First-principles data

## Ti3Ni13 (P-6m2)
GGA-PBEsol results
average volume per atom: 11 A^3/atom

## SiH4 (I-43m), -1.6% biaxial strain in the (111) plane
r2SCAN+rVV10 results
strain energy per atom: 0.644 meV atom⁻¹
mean in-plane stress σ_∥ (positive = tensile): -0.252 GPa

## WZ gallium arsenide
r²SCAN results
computed band gap E_g: 0.9 eV
observed: GaAs (F-43m): band gap 1.43 eV (bulk)

## NbMo2CrN2 (P4mm, No. 99), +3% equibiaxial strain in (001)
DFT-LDA results
density of states within about 0.2 eV of the Fermi energy: 0.480 states/eV per atom
spin polarization near the Fermi level: 4.23 %
largest local magnetic moment (spin contribution): 2.019 μB
magnetocrystalline anisotropy energy E_MCA (positive favors an easy axis): 0.053 meV atom⁻¹
E_MCA/V (easy axis positive): 0.706 MJ/m³
element-resolved orbital moment for the most magnetic element: -0.063 μB

## WV2MoSe8 (Cm), -1.6% biaxial strain in the (100) plane
vdW-DF-cx results
density of states within about 0.4 eV of the Fermi energy: 0.424 states/eV per atom

## Pd2Si (P-62m), +1.5% uniaxial strain along [11-20]
WC results
density of states within about 0.2 eV of the Fermi energy: 0.209 states/eV per atom

## ordered CoIn0.125Ga0.125Al0.75 (Fmmm, No. 69)
optPBE-vdW results
density of states within about 0.4 eV of the Fermi energy: 0.569 states/eV per atom

## Zr4Li (C2/m, No. 12)
PET-OMAD-S (machine-learned potential) results
modulus of rigidity (Hill average): 15.66 GPa
Young's modulus (Voigt–Reuss–Hill average): 44.02 GPa
Poisson's ratio from the Hill-averaged bulk and shear moduli: 0.406
polycrystalline longitudinal sound velocity: 4.051 km s⁻¹
v_t (polycrystal): 1.615 km s⁻¹
Debye temperature (elastic): 198.8 K

## ordered Cs0.5Rb0.5NaSe0.5S0.5 (Pm, No. 6)
GGA-PBEsol results
remark: doubtful: it relaxed to a cell whose proportions differ from the given one's by over 8%
energy relative to the ordered Imm2 structure: -0.858 meV atom⁻¹

## Co2Pt4AuCu (P4mm, No. 99), +3% equibiaxial strain in (110)
GGA-PBEsol results
length of lattice vector a: 2.709 angstrom
unit-cell edge length c: 15.41 angstrom
volumetric mass density: 17.05 g cm⁻³
mean NN distance: 2.598 angstrom
smallest first-neighbour distance of gold: 2.709 angstrom
maximum first-shell Au–neighbour separation r_max: 2.985 angstrom

## InSb (Cmcm), -1% biaxial strain in the (010) plane
r²SCAN results
length of lattice vector a: 6.017 angstrom
cell parameter along the b axis: 6.201 angstrom
unit-cell edge length c: 18.23 angstrom
volumetric mass density: 6.931 g cm⁻³
mean NN distance: 2.959 angstrom
smallest first-neighbour distance of antimony: 2.854 angstrom
observed: unstrained InSb (F-43m): density 5.78 g/cm³ (300 K)

## Sc2TiCu (P4/mmm, No. 123), under uniaxial strain of -1.5% in the [001] direction
vdW-DF3-opt2 results
average volume per atom: 18 A^3/atom